DFT results

Within DFT (PBEsol), Ba2CaZn3O3S3 (R3) ((0001)-plane biaxial strain: -3%) (remark: without LO-TO splitting) is found to have a highest-frequency Γ mode without LO–TO splitting of 543 1/cm.